Calculated properties

We ran r2SCAN ΔSCF on r2SCAN+rVV10 geometries on a surface Hf atom (bonded to 6 O, and to O of the adsorbate; 1.1 Å below the adsorbate-free surface's top heavy atom) beside intact adsorbed EtOH on hydroxylated monoclinic HfO2(001), with 7.6 bridging OH per nm² (coverage 0.95 per nm²) (remark: its lab check passed, but had no case like this; its calibration, in a metal, may not carry over; less sure for a transition metal in a compound) and found that its BE(Hf 4f7/2) relative to E_vac of the surface prior to adsorption (single-line experimental calibration) is 21.45 eV.